HfZrN (P3m1, No. 156) by r²SCAN (remark: without LO-TO splitting) -> top optical phonon 497 cm-1
MnIr (Cmmm, No. 65) by GGA-PBEsol (remark: not the ground state; without LO-TO splitting) -> top optical phonon 339 cm-1
In2Ga2S3Se (P3m1, No. 156), P = 3 GPa by r²SCAN+D3(BJ) (remark: without LO-TO splitting) -> top optical phonon 348 cm-1
BaEu4Ca (P4/mmm, No. 123) by SevenNet-0 (machine-learned potential) (remark: without LO-TO splitting) -> top optical phonon 109 cm-1
TaNiAl (Imma, No. 74) by HSE (remark: without LO-TO splitting) -> top optical phonon 525 cm-1
ScO2 (P-1) by PET-OMAD-S (machine-learned potential) (remark: without LO-TO splitting) -> top optical phonon 1034 cm-1
Pb2CdI6 (P-31m, No. 162), -1.5% equibiaxial strain in (0001) by DFT-LDA (remark: without LO-TO splitting) -> top optical phonon 132 cm-1
CdNiSnSe4 (I-4, No. 82) by r²SCAN (remark: not the ground state; doubtful: the run may have ended in a false, metastable or unconverged electronic or spin state; without LO-TO splitting) -> top optical phonon 236 cm-1
KPN2 (Fd-3m, No. 227) by MACE-MPA-0 (machine-learned potential) (remark: without LO-TO splitting) -> top optical phonon 1227 cm-1
PdNiP (P-62m, No. 189), using the FeNiP cell parameters by r²SCAN (remark: without LO-TO splitting) -> top optical phonon 419 cm-1
Hf2MoRu (P4/mmm, No. 123) by GGA-PBEsol (remark: without LO-TO splitting) -> top optical phonon 206 cm-1
LiAgPb2I6 (R3, No. 146) by GGA-PBEsol (remark: without LO-TO splitting) -> top optical phonon 193 cm-1
D022 TiAl3 (I4/mmm, No. 139) by r²SCAN (remark: without LO-TO splitting) -> top optical phonon 362 cm-1
ZnSnPAs (R3m, No. 160) by DFT-LDA (remark: without LO-TO splitting) -> top optical phonon 325 cm-1
IrNi2Ge4 (R-3m, No. 166) by GGA-PBEsol (remark: without LO-TO splitting) -> top optical phonon 249 cm-1
Cd4STe3 (Cm) by Stillinger-Weber (force field) (remark: without LO-TO splitting) -> top optical phonon 342 cm-1